Simulation summary

MACE-MPA-0 (machine-learned potential) run on RhTeS2 in R-3m finished: energy of formation = -0.24 eV per atom
r2SCAN meta-GGA run on Al4ScY5 in P4/mmm finished: lattice constant a = 3.619 Å, lattice constant c = 18.76 Å
DFT (PBEsol) run on Al3NiRu2U3 in P31m, neutral antisite Ru on the U sublattice, 27-atom cell finished: mean outward shift of the defect site's first shell of neighbours = -0.036 Å, largest shift of a host atom = 0.776 Å
PET-MAD-S 1.6 (machine-learned potential) run on CuInPd6 in P4/mmm, Zn substituting for Pd (next to 2 Cu, 2 In and 8 Pd), 1 in 24 finished: substitution energy = -0.93 eV